## Nb8Pd in I4/mmm, neutral vacancy on the Nb sublattice (V_Nb) (8-fold site), 27-atom cell, Pd-rich
DFT (PBEsol) results
energy of formation: 2.8 eV

## Cs2VOF5 in I4mm
r2SCAN meta-GGA results
mean atomic volume: 20 Å³/atom

## Sr5Mg4Zn in P4/mmm
MACE-MPA-0 (machine-learned potential) results
remark: without LO-TO splitting
highest phonon wavenumber at q = 0 (without LO–TO splitting): 160 cm-1

## NpSbSe in P4/nmm, neutral N interstitial (N_i), 24-atom cell
AM05+SOC results
DOS within ~0.4 eV of E_F: 1.694 states/eV per atom
total magnetic moment per cell: 25.85 Bohr magnetons
maximum site-projected spin moment: 3.332 Bohr magnetons
largest magnitude of the atomic orbital moment μ_L: 3.288 Bohr magnetons

## Ba4PtAg2 (110) in C2/m, 9.0 Å film
DFT (PBEsol) results
γ_surf: 0.6 J/m^2

## A15 Nb3Al, Be at the Al position (Be_Al), 1 in 8
r2SCAN+SOC results
substitutional energy: 1.3 eV

## MgScGa, (110) thin film, about 9 Å thick, with La for the outermost Sc
DFT (PBEsol) results
vacuum work function: 3.1 eV

## SrZnRhSn2 (100) in P4/nmm, 6.9 Å film
DFT (PBEsol) results
γ_surf: 0.9 J/m^2

## YCuO3 in Pnma
DFT (PBEsol) results
calculated largest spacing between adjacent energy levels near the Fermi level: 0.208 eV
calculated gap between the highest occupied and lowest unoccupied levels: 0.208 eV

## La3Co3Sb in P6_3/m, Pb at the Sb position (Pb_Sb), 1 in 4
PET-OMat-S (machine-learned potential) results
substitutional energy: 1.3 eV

## BeZn2Te3, (100) thin film, about 8 Å thick ({110} on the underlying cubic axes), with Se for the outermost Te
r2SCAN meta-GGA results
CBM depth below vacuum: 3.5 eV

## Sr3Au2Pb4 in C2/m
DFT (PBEsol) results
transverse sound velocity v_t of the polycrystalline aggregate: 1.400 km/s
Debye characteristic temperature from elastic data: 150.7 K

## Rh5PdSe8 in F222, Te at the Se position (Te_Se) (next to 1 Pd and 3 Rh), 1 in 16
SevenNet-0 (machine-learned potential) results
substitutional energy: 0.1 eV

## HfZr2B6 in P-31m, neutral vacancy on the B sublattice (V_B), 27-atom cell
r2SCAN meta-GGA results
mean outward displacement of first-shell atoms from the defect site: 0.112 Å
displacement d_max of the most displaced host atom: 0.121 Å

## Al2S2Se in C2/m, free-standing 2D crystal, 4 layers
HSE06+D3 results
energy of cleavage: 0.2 J/m^2

## W2Ru2Cu3Ni in Fmmm
MACE-MPA-0 (machine-learned potential) results
ΔH_f: 0.2 eV per atom

## HgZn2S3 in R3m
DFT (PBEsol) results
mean atomic volume: 21 Å³/atom

## Sr2Zn3InAl4 in P-4m2, neutral vacancy on the Al sublattice (V_Al) (site 3 of 3), 30-atom cell
r2SCAN meta-GGA results
DOS within ~0.4 eV of E_F: 0.352 states/eV per atom

## TaMnNi5Rh in Pmmm
BEEF-vdW results
ΔH_f: -0.3 eV per atom

## RbGeVCl6 (11-20) in P312, 6.5 Å film
DFT (PBEsol) results
CBM depth below vacuum: 4.5 eV

## VCd3Ga3 in R-3m
PET-MAD-S 1.6 (machine-learned potential) results
ΔH_f: 0.1 eV per atom

## TaVCrC2 in R3m, (11-20) surface, 8.9 Å film
WC results
remark: doubtful: it includes the strain energy of another functional's geometry
γ_surf: 3.4 J/m^2

## LiSrP in P-6m2
HSE06 hybrid DFT results
calculated bandgap energy: 1.4 eV

## YPt4Ga2Al in R-3m, Si substituting for Al, 1 in 4
DFT (PBEsol) results
substitutional energy: 0.6 eV

## Mg3SnSTe2Se in Cm
MN15 results
photon energy at which the absorption coefficient reaches 10 μm⁻¹: 3.588 eV
optical reflectance for 589 nm light: 23.77 %
optical constant n at 589 nm: 2.903
extinction coefficient at 589 nm: 0.000
optical constant n at 193 nm: 2.391
extinction coefficient at 193 nm: 2.455

## In5Se8 in I-4m2, Pb at the In position (Pb_In) (6-fold site), 1 in 10
HSE06 hybrid DFT results
remark: doubtful: the average over energy may be far from the value at the Fermi level itself, and can even change the other way
DOS within ~0.4 eV of E_F: 0.570 states/eV per atom

## MnFe3PdNi5 in Pmm2
r2SCAN meta-GGA results
remark: doubtful: it relaxed to a cell whose proportions differ from the given one's by over 8%
net magnetization: 1.7 μ_B/atom

## LaIn3Bi2 (001) in C2/c, 9.2 Å film
r2SCAN meta-GGA results
average nearest-neighbor distance: 3.104 Å
film thickness t from the outermost nuclear positions: 7.319 Å
shortest interatomic distance: 2.950 Å

## Li4HfTi3Rh4Pb4 in P-43m
MACE-MPA-0+D3(BJ) (machine-learned potential) results
Hill shear modulus: 51.76 GPa
Young's modulus (Voigt–Reuss–Hill average): 138.9 GPa
Γ-point frequency of the computational cell's topmost phonon branch: 433.8 cm-1
ΔH_mix relative to LiHfRhPb (F-43m) and LiTiRhPb (F-43m): 2.845 meV/atom
isotropic Poisson ratio (VRH): 0.342
aggregate compressional wave velocity V_P: 4.556 km/s

## Pt2AgTe3 (0001) in P-3m1, 5.2 Å film
MS-PBEl results
remark: doubtful: it includes the strain energy of another functional's geometry
γ_surf: 0.1 J/m^2

## Ca2SCl2 in R-3m, Se at the S position (Se_S), 1 in 7
GW (G0W0 from r2SCAN) results
calculated largest spacing between adjacent energy levels near the Fermi level: 6.283 eV
calculated gap between the highest occupied and lowest unoccupied levels: 6.283 eV

## MgSnO2 in Aem2, neutral vacancy on the O sublattice (V_O) (5-fold site), 32-atom cell, from the pure elements
rVV10 results
energy of formation: 5.7 eV